At the HSE06 level, a neutral tin antisite on the gallium site in ZnGaSnSb$_3$ (zinc gallium tin antimonide) [Imm2, no. 44] (cell size N$_{atoms}$ = 30) (remark: doubtful) shows a N(E) within ~0.4 eV of E$_F$ of 0.142 states/eV per atom.